{"formula": "Mo(110), with half a layer of O in threefold hollows (2×1)", "case": "adsorbed atomic H, coverage 0.89 per nm²", "xc": "r²SCAN on r²SCAN+rVV10 geometries", "work function (WF) of the surface with the adsorbed species [eV]": 5.15}
{"formula": "YPtGe", "sg": "Pnma", "case": "r²SCAN geometry, b < a < c setting", "xc": "HSE06 + Boltzmann transport with a constant relaxation time", "remark": "the same calculation in r2SCAN missed its lab check on Hall coefficients for a constant mean free path; a component's sign depends on the scattering that is assumed; so anisotropic that a polycrystal's value can lie far from the mean", "weak-field ordinary Hall coefficient at 295 K with the magnetic field along the a axis [×10⁻¹⁰ m³/C]": 7.68, "ordinary R_H at 295 K (H ∥ b, low-field limit, negative if electron-like) [×10⁻¹⁰ m³/C]": 1.28, "weak-field ordinary Hall constant at 295 K for a c-axis field (positive if hole-like) [×10⁻¹⁰ m³/C]": 3.94, "orientationally averaged weak-field ordinary Hall coefficient at 295 K [×10⁻¹⁰ m³/C]": 4.30}